Computed values

Crystal & Space group & System & Functional & Result \\
\hline
Fe4CaBaO7 & #9 & - & r2SCAN+U & rms displacement along one axis at 0 K (Ba) 0.044 Å; rms displacement along one axis at 0 K (Ca) 0.048 Å; rms displacement along one axis at 0 K (Fe) 0.045 Å; rms displacement along one axis at 0 K (O) 0.063 Å \\
CaSr2BaSb2O & #107 & holes in the valence band & HSE06+SOC & Seebeck coefficient at 600 K (doping 1e+18 per cm³) 515 μV/K; Seebeck coefficient at 600 K (doping 1e+19 per cm³) 318 μV/K; Seebeck coefficient at 600 K (doping 1e+20 per cm³) 138 μV/K; Seebeck coefficient at 600 K (doping 1e+21 per cm³) 45 μV/K \\